Computed values

CeBr₈ (C2/c, monoclinic) by r2SCAN+rVV10 => average Bader volume of Ce 19.1 Å3, average Bader volume of Br 37.0 Å3
C₃₀H₃₈N₆O₄ (P1̄, triclinic) by r2SCAN+rVV10 => average Bader volume of C 9.1 Å3, average Bader volume of H 6.1 Å3, average Bader volume of O 17.5 Å3, average Bader volume of N 13.9 Å3